Within HSE06, titanium-site aluminum (Al_Ti) in S₂Ti [I4₁/amd] (1 in 8) is found to have a computed gap between the highest occupied and lowest unoccupied levels of 0.000 eV.

Within r2SCAN, Ca2Zn3Al [P63/mmc] is found to have an average volume per atom of 19.9 Å3/atom.

The (110) surface of ScIrBi [F-43m] (6.8 Å film) was studied in r2SCAN, where its E_vac − E_F equals 3.95 eV.

Within r2SCANh, CsPbInCl6 [P312] is found to have a computed largest energy gap near the Fermi level of 4.646 eV and a computed gap between the highest occupied and lowest unoccupied levels of 4.646 eV.

Within HSEsol, the (110) surface plane of orthorhombic CV₂ (7.1 Å film) is found to have an E_vac − E_F of 2.91 eV.

AsTe₂ [C2/m] was studied in vdW-DF-cx (remark: doubtful: it includes the strain energy of another functional's geometry), where its formation energy equals 0.08 eV per atom.

A (110)-oriented film of Cs₂F₆TlV (about 13 Å thick, with Br for the outermost F) was studied in PBEsol, where its mean distance to the closest neighbouring atom equals 2.277 angstrom, its vertical height h between the lowest and highest atoms equals 13.33 angstrom and its nearest-neighbour separation between a substitutional atom and the host film equals 2.446 angstrom.

Within PBEsol, a neutral vacant nickel site (Va_Ni) in NiPd₂Se₄ [Imma] (28-atom cell) is found to have a D(E) averaged from about 0.4 eV below to about 0.4 eV above E_F of 0.557 states/eV per atom.

Within PBEsol, a (110)-oriented film of AgPd₂Sb (about 9 Å thick (on the ordered crystal's own axes), with Cu for the outermost Ag) is found to have a computed VBM–CBM gap of 0.00 eV.

Within HSE06, a neutral vacant tungsten site (Va_W) in Ni₂W [Immm] (27-atom cell, Ni-rich) (remark: doubtful: it includes the strain energy of another functional's geometry) is found to have a formation enthalpy of 2.75 eV.

The (11-20) surface of Ta7Mo [R-3m] (6.9 Å film) was studied in r2SCAN, where its E_vac − E_F equals 4.82 eV.

Within r2SCAN+rVV10, the (100) surface plane of Cu₂PdPt₈ [C2/m] (13.4 Å film) is found to have a D(E) averaged from about 0.2 eV below to about 0.2 eV above E_F of 1.260 states/eV per atom.

Within LDA, the (001) surface plane of Ge₄Ni [P4/nbm] (10.4 Å film) (remark: doubtful: it includes the strain energy of another functional's geometry) is found to have a surface energy of 0.66 J/m2.

Within PBEsol+DMFT, manganese-site molybdenum (Mo_Mn) in Co₂GeMn [Fm3̄m] (1 in 8) is found to have a largest screened d-shell local moment in the paramagnetic phase of 3.435 Bohr magnetons and an instantaneous d-shell moment (maximum over sites) of 3.608 Bohr magnetons.

Within PBEsol, the (001) surface plane of CaGe₆Ni₄ [I4̄2m] (8.7 Å film) is found to have a D(E) averaged from about 0.2 eV below to about 0.2 eV above E_F of 0.459 states/eV per atom.

Within PBEsol, a neutral vacant fluorine site (Va_F) (site 2 of 6) in Ag₃F₁₂Sb [P1̄] (32-atom cell) (remark: doubtful) is found to have a total spin moment m_s of the cell of 0.456 Bohr magnetons and a largest local spin magnetic moment μ_spin of 0.111 Bohr magnetons.

Oxygen-site fluorine (F_O) (site 4 of 4) in monazite-type CaO₄Se (1 in 16) was studied in r2SCAN, where its total spin moment m_s of the cell equals 1 Bohr magnetons and its largest local spin magnetic moment μ_spin equals 0.257 Bohr magnetons.

Within MACE-MPA-0 (machine-learned potential), Ba₂O₆SrZn₃ [C2] is found to have a G_H of 31.65 GPa, an E_Hill of 83.96 GPa, a highest phonon frequency at q = 0 for the cell used in the calculation of 564.1 cm⁻¹, an energy of mixing ΔE_mix (reference states: BaZnO₂ and SrZnO₂, both in space group P3121) of 1.803 meV/atom, a polycrystalline Poisson's ratio ν (Hill average) of 0.326 and a longitudinal wave speed c_L in a polycrystal of 4.801 km s⁻¹.

The (110) surface plane of CsRbTe₃ [Cmc2₁] (13.7 Å film) was studied in TASK, where its ionization energy equals 3.91 eV.

Within HSEsol, the (010) surface plane of Fr₂I₅Tl₃ [C2/m] (10.1 Å film) is found to have a computed lowest direct band-gap energy E_dir of 3.685 eV.

Al₂Ga₄In₂S₄SeTe₃ [Cm] was studied in r2SCAN+D3(BJ), where its m_h* (harmonic average over directions) equals 0.294 m_e.

Within HSE06+D3(BJ), Pd3Te2Se2 [Cm] is found to have a computed VBM–CBM gap of 0.00 eV.

Within HSE06, the (100) surface plane of CdS₄SeZn₄ [I4̄m2] (7.8 Å film) is found to have a computed lowest direct band-gap energy E_dir of 3.023 eV.

The (101̄1) surface plane of PtRu [R3̄m] (9.3 Å film) was studied in PBEsol, where its surface energy equals 2.58 J/m2.